Task: estimate the r2SCAN+rVV10 result for LaZn(100) (Pm-3m)/In2Se3(10-10) (P6_1) (remark: this method failed a lab check: work of separation).
Answer: work of separation 2.39 J m⁻²

Task: estimate the r2SCAN+rVV10 result for a Nb(110)/polar orthorhombic hafnia-structured ZrO2(100) stack (remark: this method failed a lab check: a work of adhesion's change between two substrates).
Answer: work of separation 2.41 J m⁻², min(W_sep, 2γ_metal) 2.41 J m⁻² and equilibrium contact angle 92 deg